Formula & Case & Functional & Remark & ¹⁷O quadrupolar coupling constant C_Q [MHz] \\
\hline
glassy InGaZnO₄ & O atom (bonded to 2 In, 1 Ga and 1 Zn; 3.52 Å from the defect) at an O vacancy (charge +2; the missing O was bonded to 2 In and 1 Zn; nearest metals Zn at 2.0 Å, In at 2.1 Å, In at 2.3 Å, Zn at 2.7 Å and Zn at 3.1 Å) & LAK on r²SCAN geometries & such values missed their lab check; a learned potential made the glass & -2.68 \\